DFT results

- ZnS₂O₇ (space group No. 15): GW (G₀W₀@r²SCAN) calculated bandgap 8.52 eV
- MnFe₂O₂F₄ (space group No. 136): HSE06+D3 V/N 11.4 Å³ per atom
- HfNi₃Au₂ (space group No. 160): r2SCAN meta-GGA calculated bandgap 0.00 eV
- Cs₂RuO₄Cl₂ (space group No. 160): r2SCAN meta-GGA V/N 30.1 Å³ per atom
- YPtGe (space group No. 194): r2SCAN meta-GGA calculated bandgap 0.00 eV
- MgTiBeB₆ (space group No. 183): DFT (PBE) ΔE_f -0.31 eV/atom
- Gd₂ReRu₃ (space group No. 194): r2SCAN meta-GGA V/N 18.0 Å³ per atom
- KCuO (space group No. 139): DFT (PBE) ΔE_f -0.98 eV/atom